DFT results

AlIn$_{3}$P$_{3}$Sb [Pm] (+2.4% strain along the [100] axis, no transverse cell relaxation) was studied in PBEsol, where its lowest optical phonon frequency at Γ (imaginary shown as negative) equals 44.94 cm^-1.